DFT results

Within r²SCAN with a full core hole, the mean spectrum of 8 random O atoms in amorphous InGaZnO4 (cooled at 3 K/ps) (defect-free, quenched sample 3, 1 eV broadening, energy scale calibrated to ZnO's measured peak) (remark: such values missed their lab check; a learned potential made the glass) is found to have a rising-edge energy at 0.25 Mb in the O K-edge absorption spectrum of 532.21 eV, a center of gravity of the O K-edge absorption from 528 to 548 eV of 538.66 eV and an O K-edge XAS peak position (only peak) of 534.7 eV.

Within rev-vdW-DF2//r²SCAN+rVV10, the reaction O-H* + MoOF4 → O-MoF4(OH)* on a-SiO2 slab with 4.1 surface OH per nm² (1.45 nm² supercell) (remark: r2SCAN+rVV10 missed its lab check on barriers; one patch of a glass that a learned potential made; the slab has a lower form) is found to have an energy barrier with respect to the adsorbed state of 0.66 eV and a TS energy relative to separated reactants of -0.19 eV.